Calculated properties

Calculations on Pb4SSe2Te [F222] with LDA yield a 589 nm reflectivity of 62.45 %, a refractive index at 589 nm of 5.968, a refractive index at 193 nm of 1.274 and a k at 193 nm of 1.405.

Calculations on hafnium tantalum tungsten nitride (Hf3Ta2WN6) [P3m1] (uniaxial strain ∥ [11-20]: -3%) with r2SCAN yield a 589 nm reflectivity of 37.24 %, a refractive index at 589 nm of 2.957, a k at 589 nm of 1.786, a refractive index at 193 nm of 2.572 and a k at 193 nm of 1.561.

With AM05, we obtain for Pb3SnSe3Te [Amm2] (under biaxial strain of -3% in the (001) plane) a 589 nm reflectivity of 64.57 %, a refractive index at 589 nm of 5.666, a k at 589 nm of 4.419, a refractive index at 193 nm of 1.297 and a k at 193 nm of 1.429.

With PBEsol, we obtain for the La-Cu-In compound LaCu4In [Cmmm] a 589 nm reflectivity of 57.31 %, a refractive index at 589 nm of 1.783, a k at 589 nm of 2.994, a refractive index at 193 nm of 0.946 and a k at 193 nm of 1.848.

With rev-vdW-DF2, we obtain for TiSn2S2Se4 [P3m1] (under 3 GPa pressure) a 589 nm reflectivity of 41.23 %, a refractive index at 589 nm of 3.783, a k at 589 nm of 1.695, a refractive index at 193 nm of 1.417 and a k at 193 nm of 2.292.

Calculations on LaAgZn2 [Fm-3m] with PBEsol yield a 589 nm reflectivity of 63.65 %, a refractive index at 589 nm of 2.361, a k at 589 nm of 3.833, a refractive index at 193 nm of 1.296 and a k at 193 nm of 2.168.

Calculations on Al2GaP2As [I4mm] with rMS-RPBEl yield a 589 nm reflectivity of 43.54 %, a refractive index at 589 nm of 4.358, a k at 589 nm of 1.472, a refractive index at 193 nm of 1.111 and a k at 193 nm of 2.818.

With PBEsol, we obtain for K2SnCl4I2 [I4/mmm] (same cell size and shape as Rb2SnCl4I2) a 589 nm reflectivity of 13.35 %, a refractive index at 589 nm of 2.130, a k at 589 nm of 0.187, a refractive index at 193 nm of 1.945 and a k at 193 nm of 1.031.

With PBEsol, we obtain for Nb4O5 [P42/nmc] (-1.2% biaxial strain in the (100) plane) a 589 nm reflectivity of 44.10 %, a refractive index at 589 nm of 4.266, a k at 589 nm of 1.672, a refractive index at 193 nm of 1.915 and a k at 193 nm of 1.310.

With HSE06+BSE, we obtain for lanthanum molybdenum oxide (La2MoO6) [I-42m] (under 3 GPa pressure) a 589 nm reflectivity of 13.03 % and a refractive index at 589 nm of 2.130.

With AK13, we obtain for iron thallium oxide (FeTlO3) [R-3] (shear strain of +2.25% between the [1-100] and [11-20] directions) a 589 nm reflectivity of 38.39 %, a refractive index at 589 nm of 2.720, a k at 589 nm of 1.955, a refractive index at 193 nm of 1.197 and a k at 193 nm of 1.568.

With r2SCAN, we obtain for Ta2B [I4/mcm] (+4.5% biaxial strain in the (001) plane, other dimensions held) a 589 nm reflectivity of 50.41 %, a refractive index at 589 nm of 4.037, a k at 589 nm of 2.682, a refractive index at 193 nm of 2.494 and a k at 193 nm of 2.192.